Compound  System  Theory  Remark  log10 of the reverse rate constant in s⁻¹ at 250 °C
a-HfO2 slab with 6.7 surface OH per nm²  reaction Hf(NEtMe)4 → HfC12H32N4(H)* (in which the surface's O-H bond parts, with what it took from the surface in brackets; Hf(NEtMe)4 = tetrakis(ethylmethylamido)hafnium) at a full inhibitor layer of bis(dimethylamino)dimethylsilane (bound by SiMe2(NMe2)2 + H* → SiC4H12N* + C2H7N; 1.7 per nm²), in-plane cell area 1.19 nm², pressure of the gas 10 Pa  transition-state theory on rev-vdW-DF2//r2SCAN+rVV10  not checked against measurements; a product has no bond to the surface, and might desorb; one patch of a glass that a learned potential made; with estimated vibrations  11.7